First-principles data

compound, space group, case, method, remark, result
Al₄MgCoO₈, F-43m, -, GGA-PBEsol, -, V/N 9 Å3/atom
NiZr₇Si₈, Pm, -, MACE-MPA-0 (machine-learned potential), without LO-TO splitting, highest-frequency Γ mode without LO–TO splitting 371 cm⁻¹
Li2O, Fm-3m, +1.2% biaxial strain in the (001) plane, rigid-ion Morse (force field), -, lowest q = 0 optical phonon frequency ν_opt (minus sign if imaginary) 472.4 cm⁻¹
HfTiSe3Te, -, sheet, r²SCAN, doubtful, mean density of states in a window of roughly ±0.2 eV centred on E_F 0.218 states/eV per atom
Pb₂MoHfS₄, P-6m2, -, rev-vdW-DF2, -, lattice constant a 3.382 Å; lattice constant c 18.20 Å; theoretical density 7.530 g cm⁻³; mean nearest-neighbour (NN) spacing 2.565 Å; min. Hf–1NN distance 2.532 Å; distance from Hf to its farthest first-shell neighbor 2.532 Å
NbTiBa₂S₆, P-3m1, -, MACE-MPA-0 (machine-learned potential), without LO-TO splitting, highest-frequency Γ mode without LO–TO splitting 356 cm⁻¹
CdZnS2, P-4m2, -1% uniaxial strain along [110], GGA-PBE, -, harmonic mean of the directional hole effective masses 0.339 m₀
Co₃Cu₉Y₂As₇, P-6, -, GGA-PBE, -, largest local spin magnetic moment μ_spin 0.020 Bohr magnetons
SnSiO₄, Pmma, -, PBE0@PBE, -, theoretical minimum direct energy gap 5.009 eV
YAl2N3, Cm, -, GLLB-SC, -, harmonic mean of the directional hole effective masses 3.647 m₀
Mn₃RbCs₂F₉, P6₃/mmc, -, PBE+U, -, magnetic moment per atom 0.0 μB/atom
ZrPtSi, Pnma, +1.5% biaxial strain in the (001) plane, GGA-PBEsol, -, strain-induced change in total energy 7.879 meV per atom; mean in-plane stress (negative in compression) 5.128 GPa
InNi₂Mn, Fm-3m, fixed MnCu₂In cell, MACE-MPA-0 (machine-learned potential), -, shear modulus (VRH average) 31.50 GPa; VRH-averaged elastic modulus E 84.52 GPa; elastic constant C11 102.8 GPa; elastic constant C12 81.97 GPa; elastic constant C44 63.27 GPa; Poisson's ratio ν_H in the Hill approximation 0.342
Ag2ZnSnS4, I-42m, -, GLLB-SC, -, theoretical minimum direct energy gap 1.089 eV
Bi2Te2Se, -, "sheet, -2% biaxial strain in its plane", HSE06@PBE, -, electron affinity χ 3.9 eV
Cd₂SSe, P3m1, -, GGA-PBEsol, -, V/N 26 Å3/atom
Na2Ca2V3O10, I4/mmm, -, PBE+U, -, E_f -2.6 eV/atom
TiZrSr₂O₆, I4/m, uniaxial [001] strain of +0.5%, r²SCAN, without LO-TO splitting, highest-frequency Γ mode without LO–TO splitting 815 cm⁻¹
MoW, Cmme, "+2% biaxial strain in (010), no Poisson relaxation", EAM (force field), -, strain-induced change in total energy 24.85 meV per atom; mean in-plane stress (negative in compression) 11.96 GPa
Cr₂CN, P4/mmm, -, r²SCAN, not the ground state; doubtful, E_f -0.3 eV/atom
Ni₃PtGeSi₃, Pm, uniaxial [100] strain of +3%, r²SCAN, -, mean density of states in a window of roughly ±0.2 eV centred on E_F 0.273 states/eV per atom
Bi₂Mg₂Ca, P-3m1, -, PBEsol+D3, -, theoretical minimum direct energy gap 0.519 eV
YAlO₃ (yttrium monoaluminate), Imma, uniaxial [100] strain of -0.75%, r²SCAN, -, m_e* 0.78 m₀
AlInSb₂, P-4m2, uniaxial [100] strain of +0.5%, GGA-PBEsol, -, lattice constant c 6.316 Å; theoretical density 5.014 g cm⁻³; mean nearest-neighbour (NN) spacing 2.718 Å; min. Al–1NN distance 2.687 Å; distance from Al to its farthest first-shell neighbor 2.691 Å; mean transverse normal strain -0.139 %
TiHfC, R3m, -, GGA-PBE, -, mean density of states in a window of roughly ±0.2 eV centred on E_F 0.619 states/eV per atom; average Fermi velocity 3.137 10⁵ m/s
TiHfPb₂O₆, P2₁/c, -, GGA-PBEsol, -, mean bond length between the Hf site and its 6 nearest neighbours 2.069 Å
Mo₅Ta₃, Pmmm, -, GGA-PBEsol, -, V/N 16 Å3/atom
MoW₂Ge₃Si₃, I4mm, (001) in-plane biaxial strain of +1%, GGA-PBEsol, -, V/N 14 Å3/atom
Ni₂CoFe₃P₃, Amm2, -, GGA-PBEsol, -, magnetic moment per atom 0.5 μB/atom
NbTaAg₂O₆, P4/mmm, -, r²SCAN, doubtful: it includes the strain energy of another functional's geometry, E_f -2.2 eV/atom
HfZrO₄ (hafnium zirconate), P-4m2, P = 4 GPa, SCAN, -, theoretical band-gap energy 4.8 eV
HfTi2V2N5, R3m, on the lattice of HfTi2Nb2N5, GGA-PBE, -, mean nearest-neighbour (NN) spacing 2.179 Å; mean bond length between the V site and its 6 nearest neighbours 2.159 Å